Lu3B5O12 [Pmna] | r²SCAN | mh* along c 3.4 mₑ | hole effective mass along the a axis 17 mₑ | mh* (∥ b) 20 mₑ